Computed values

With r²SCAN+rVV10, we obtain for ferroelectric orthorhombic (Pca2_1) Hf0.5Zr0.5O2(001) sandwiched between RuAl(110) electrodes under short-circuit conditions (8 cation planes thick, ordered alloy, CsCl-type RuAl strained to fit the film, abrupt single-domain model, polarization counted from cubic fluorite, with 1/2 H added for each outermost cation at its top interface, polarized away from the top interface, at the interface that the polarization points away from) (remark: not checked against measurements) an interfacial Hf–Ru contact density (Hf in the film, Ru in the electrode) of 6.3 per nm², a minimum Hf(film)–Ru(electrode) interatomic distance d_min of 2.83 angstrom, a mean interfacial bond length between film Hf and electrode Ru of 3.32 angstrom, an interfacial Zr–Al contact density (Zr in the film, Al in the electrode) of 3.8 per nm², a minimum Zr(film)–Al(electrode) interatomic distance d_min of 3.01 angstrom and a mean interfacial bond length between film Zr and electrode Al of 3.20 angstrom.